fluorinated (111) facet of bixbyite In$_{2}$O$_{3}$ carrying 3.4 F per square nanometre, top In atom (originally bonded to 3 O and 3 F) carrying 1 NMe2 (the surface has 1 F fewer), 1.78 nm^2 surface supercell; r2SCAN+rVV10; Bader partial charge on the indium atom: 1.94 e; net Bader charge of all ligands: -0.45 e; outward displacement Δz of the indium atom: 0.18 Å; shortest In–surface bond length: 2.13 Å; N$_{b}$(In–surface), remaining: 5
InF$_{3}$(01-12), top In atom (originally bonded to 6 F) carrying 2 HCOO (the surface has 2 F fewer), 1.17 nm^2 surface supercell; r2SCAN+rVV10 (remark: a state may be metastable); Bader partial charge on the indium atom: 2.20 e; net Bader charge of all ligands: -1.31 e; outward displacement Δz of the indium atom: 0.02 Å; shortest In–surface bond length: 2.06 Å; N$_{b}$(In–surface), remaining: 4